NaFeF3 (Pnma) by r2SCAN+U => ΔHf -2.72 eV per atom
BrCu2S (#122) by HSE06+D3 => ΔHf -0.21 eV per atom